{"compound": "Mg2Cu2SnSb", "space_group": "Pmn2_1", "system": "(1 0 0) slab, 8.7 Å thick film", "method": "r2SCAN meta-GGA", "mean nearest-neighbour distance [Å]": 2.613, "slab thickness between the outermost nuclei [Å]": 6.737, "shortest interatomic contact [Å]": 2.543}
{"compound": "ordered PtSe1.5Te0.5", "space_group": "P3m1", "system": "2D form, 3L", "method": "PBE+D3(BJ)", "mean nearest-neighbour distance [Å]": 2.567, "thickness excluding van der Waals radii [Å]": 27.14, "mean spacing of neighbouring layers [Å]": 9.766}
{"compound": "NbP2", "space_group": "C2/m", "system": "(1 0 0) slab, 15.4 Å thick film", "method": "DFT (PBEsol)", "mean nearest-neighbour distance [Å]": 2.417, "slab thickness between the outermost nuclei [Å]": 13.89, "shortest interatomic contact [Å]": 2.193}
{"compound": "Pt4SeS3Te4", "system": "sheet", "method": "r2SCAN meta-GGA", "mean nearest-neighbour distance [Å]": 2.534, "thickness excluding van der Waals radii [Å]": 2.818, "a-axis lattice constant [Å]": 7.580, "mean nearest-neighbour (NN) distance of selenium for a coordination number of 3 [Å]": 2.584, "mean nearest-neighbour (NN) distance of sulfur for a coordination number of 3 [Å]": 2.485}
{"compound": "TaMo4", "space_group": "Fmmm", "system": "(010) surface, 9.1 Å film", "method": "DFT (PBE)", "mean nearest-neighbour distance [Å]": 2.701, "slab thickness between the outermost nuclei [Å]": 6.980, "shortest interatomic contact [Å]": 2.675}
{"compound": "corundum-type Rh2O3", "system": "(0001) slab, 4.7 Å thick film", "method": "DFT (PBE)", "mean nearest-neighbour distance [Å]": 1.962, "slab thickness between the outermost nuclei [Å]": 2.477, "shortest interatomic contact [Å]": 1.940}
{"compound": "Cu2Sb-type MnAlGe", "system": "(1 0 0) slab, 9.6 Å thick film", "method": "DFT (PBEsol)", "mean nearest-neighbour distance [Å]": 2.472, "slab thickness between the outermost nuclei [Å]": 7.991, "shortest interatomic contact [Å]": 2.429}
{"compound": "BaN2", "space_group": "C2/c", "system": "(0 1 0) slab, 8.7 Å thick film", "method": "r2SCAN meta-GGA", "mean nearest-neighbour distance [Å]": 1.702, "slab thickness between the outermost nuclei [Å]": 7.397, "shortest interatomic contact [Å]": 1.196}
{"compound": "millerite-type NiSe", "system": "(11-20) slab, 4.9 Å thick film", "method": "DFT (PBEsol)", "mean nearest-neighbour distance [Å]": 2.325, "slab thickness between the outermost nuclei [Å]": 3.488, "shortest interatomic contact [Å]": 2.318}
{"compound": "GaAlNP", "space_group": "R3m", "system": "(11-20) slab, 3.5 Å thick film", "method": "DFT (PBE)", "mean nearest-neighbour distance [Å]": 1.904, "slab thickness between the outermost nuclei [Å]": 2.521, "shortest interatomic contact [Å]": 1.744}
{"compound": "InBAs2", "space_group": "P3m1", "system": "(11-20) slab, 7.5 Å thick film", "method": "DFT (PBEsol)", "mean nearest-neighbour distance [Å]": 2.195, "slab thickness between the outermost nuclei [Å]": 6.719, "shortest interatomic contact [Å]": 2.022}
{"compound": "α-WSi2", "system": "(1 1 0) slab, 4.6 Å thick film", "method": "DFT (PBEsol)", "mean nearest-neighbour distance [Å]": 2.533, "slab thickness between the outermost nuclei [Å]": 2.435, "shortest interatomic contact [Å]": 2.533}
{"compound": "PtPdGeSi", "space_group": "P2_1/m", "system": "(0 1 0) slab, 3.6 Å thick film", "method": "DFT (PBEsol)", "mean nearest-neighbour distance [Å]": 2.402, "slab thickness between the outermost nuclei [Å]": 3.009, "shortest interatomic contact [Å]": 2.361}
{"compound": "Bi3Se4", "space_group": "R-3m", "system": "sheet, 2 layers", "method": "PBE+D3(BJ)", "mean nearest-neighbour distance [Å]": 2.907, "thickness excluding van der Waals radii [Å]": 22.46, "mean spacing of neighbouring layers [Å]": 12.47}
{"compound": "chalcopyrite CuInSe2", "system": "(1 1 0) slab, 4.1 Å thick film", "method": "DFT (PBEsol)", "mean nearest-neighbour distance [Å]": 2.420, "slab thickness between the outermost nuclei [Å]": 2.699, "shortest interatomic contact [Å]": 2.315}
{"compound": "TaNbCN", "space_group": "P3m1", "system": "(11-20) slab, 4.5 Å thick film", "method": "DFT (PBE)", "mean nearest-neighbour distance [Å]": 2.105, "slab thickness between the outermost nuclei [Å]": 2.817, "shortest interatomic contact [Å]": 2.033}
{"compound": "TaV", "space_group": "P2_1/m", "system": "(1 0 0) slab, 8.3 Å thick film", "method": "DFT (PBE)", "mean nearest-neighbour distance [Å]": 2.610, "slab thickness between the outermost nuclei [Å]": 7.049, "shortest interatomic contact [Å]": 2.562}
{"compound": "Co", "system": "slab model of the (10-10) surface, t ≈ 11 Å, outermost Co atoms replaced with Rh", "method": "DFT (PBE)", "mean nearest-neighbour distance [Å]": 2.471, "thickness excluding van der Waals radii [Å]": 9.615, "separation between a replacement atom and the closest atom in the rest of the thin film [Å]": 2.516}
{"compound": "ZrNbN2", "space_group": "P-6m2", "system": "(11-20) slab, 9.1 Å thick film", "method": "DFT (PBEsol)", "mean nearest-neighbour distance [Å]": 2.133, "slab thickness between the outermost nuclei [Å]": 7.655, "shortest interatomic contact [Å]": 2.018}
{"compound": "LuScO2Br2", "space_group": "P4mm", "system": "2D form, 2L", "method": "PBE+D3(BJ)", "mean nearest-neighbour distance [Å]": 2.434, "thickness excluding van der Waals radii [Å]": 13.80, "mean spacing of neighbouring layers [Å]": 8.318}
{"compound": "In2GaP2Sb", "space_group": "P3m1", "system": "(11-20) slab, 8.5 Å thick film", "method": "DFT (PBE)", "mean nearest-neighbour distance [Å]": 2.533, "slab thickness between the outermost nuclei [Å]": 7.747, "shortest interatomic contact [Å]": 2.401}
{"compound": "VW2Si6", "space_group": "Fmmm", "system": "(0 0 1) slab, 6.8 Å thick film", "method": "DFT (PBE)", "mean nearest-neighbour distance [Å]": 2.517, "slab thickness between the outermost nuclei [Å]": 4.624, "shortest interatomic contact [Å]": 2.495}
{"compound": "TaZrN", "space_group": "P4/nmm", "system": "(1 0 0) slab, 6.2 Å thick film", "method": "DFT (PBEsol)", "mean nearest-neighbour distance [Å]": 2.094, "slab thickness between the outermost nuclei [Å]": 4.462, "shortest interatomic contact [Å]": 1.990}
{"compound": "Li2AgP", "space_group": "P6_3/mmc", "system": "(0001) slab, 11.4 Å thick film", "method": "DFT (PBEsol)", "mean nearest-neighbour distance [Å]": 2.498, "slab thickness between the outermost nuclei [Å]": 9.979, "shortest interatomic contact [Å]": 2.471}
{"compound": "CSi2", "space_group": "Imma", "system": "(1 1 0) slab, 3.8 Å thick film", "method": "DFT (PBEsol)", "mean nearest-neighbour distance [Å]": 1.818, "slab thickness between the outermost nuclei [Å]": 3.857, "shortest interatomic contact [Å]": 1.528}
{"compound": "SrCdAlSi2", "space_group": "P3m1", "system": "(11-20) slab, 6.5 Å thick film", "method": "DFT (PBE)", "mean nearest-neighbour distance [Å]": 2.614, "slab thickness between the outermost nuclei [Å]": 5.182, "shortest interatomic contact [Å]": 2.458}
{"compound": "YNbO4", "space_group": "P21", "system": "(001) surface, 15.8 Å film", "method": "DFT (PBEsol)", "mean nearest-neighbour distance [Å]": 2.010, "slab thickness between the outermost nuclei [Å]": 14.84, "shortest interatomic contact [Å]": 1.917}
{"compound": "AgSbBr4", "space_group": "P2/m", "system": "2D form, thickness 1 layer", "method": "PBE+D3(BJ)", "mean nearest-neighbour distance [Å]": 2.821, "thickness excluding van der Waals radii [Å]": 3.455, "a-axis lattice constant [Å]": 4.046, "cell length b [Å]": 7.159}
{"compound": "FeTeS", "space_group": "Pmn2_1", "system": "(1 0 0) slab, 9.0 Å thick film", "method": "DFT (PBEsol)", "remark": "doubtful", "mean nearest-neighbour distance [Å]": 2.236, "slab thickness between the outermost nuclei [Å]": 7.594, "shortest interatomic contact [Å]": 2.072}
{"compound": "Ti2CoCu", "space_group": "P2_1/m", "system": "(0 1 0) slab, 9.0 Å thick film", "method": "DFT-LDA", "mean nearest-neighbour distance [Å]": 2.334, "slab thickness between the outermost nuclei [Å]": 7.546, "shortest interatomic contact [Å]": 2.214}
{"compound": "Zr4PtZn", "space_group": "C2/m", "system": "(1 0 0) slab, 5.4 Å thick film", "method": "DFT-LDA", "remark": "doubtful: the cell's symmetry or starting geometry may have kept it from a lower structure", "mean nearest-neighbour distance [Å]": 2.741, "slab thickness between the outermost nuclei [Å]": 3.140, "shortest interatomic contact [Å]": 2.720}
{"compound": "ZnHgSSe", "space_group": "P3m1", "system": "(11-20) surface, 4.1 Å film", "method": "DFT (PBE)", "mean nearest-neighbour distance [Å]": 2.362, "slab thickness between the outermost nuclei [Å]": 2.452, "shortest interatomic contact [Å]": 2.280}